Calculated properties

Experiment gives CoCr2O4 (Fd-3m) a formation enthalpy of -1432.2 kJ/mol, or -2.1205 eV/atom (spinel, 298 K).
Task: estimate the vdW-DF2 result for spinel CoCr2O4 (Fd-3m).
Answer: formation energy -2.03 eV atom⁻¹

When SrZrO3 (Pnma) is measured, the formation enthalpy is -3.6634 eV/atom (298 K).
Task: estimate the optB86b-vdW result for SrZrO<sub>3</sub> (SZO) (Pnma).
Answer: formation energy -3.52 eV atom⁻¹

Task: estimate the RPBE result for marcasite-type RuP2 (Pnnm).
Answer: formation energy -0.57 eV atom⁻¹

Task: estimate the r2SCANh result for DyVO<sub>4</sub> (dysprosium vanadate) (I4<sub>1</sub>/amd).
Answer: formation energy -3.33 eV atom⁻¹